Calculated properties

Q: What does LAK on r²SCAN geometries give for an O atom (bonded to 2 In, 1 Ga and 1 Zn; 2.33 Å from the defect) at an O vacancy (charge 0; the missing O was bonded to 2 In, 1 Ga and 1 Zn; nearest metals In at 2.0 Å, In at 2.1 Å, Ga at 2.4 Å, Zn at 2.4 Å and In at 3.2 Å) in amorphous form of InGaZnO4 (remark: such values missed their lab check; a learned potential made the glass)?
A: The quadrupole coupling C_Q of ¹⁷O is -2.15 MHz.